With PBEsol on rescaled r²SCAN geometries, we obtain for chlorine trapped by the niobium vacancy in cubic CNb (space group Fm-3m, cubic) (Cl environment: 5 Nb + 9 C, off-lattice host C) (remark: not checked against measurements; the small cell strains the interstitial, raising its energy) a binding energy of interstitial chlorine to the vacancy excluding ZPE (positive for attraction) of 5.51 eV and a trapping energy of interstitial chlorine at the vacancy (positive if trapping is favourable, including r2SCAN zero-point energy) of 5.51 eV.